First-principles data

P42/nmc ZrO2(100) on I41/amd TiO2(112) by r²SCAN+rVV10 -> work of interfacial separation 1.21 J/m2, shortest interatomic distance across the interface 1.72 Å, interface dipole barrier -1.10 eV
TiO₂(101) [I4₁/amd]/trigonal SnS₂(0001) interface by r²SCAN+rVV10 -> work of interfacial separation 0.254 J/m2, shortest interatomic distance across the interface 2.92 Å, interface dipole barrier 0.0434 eV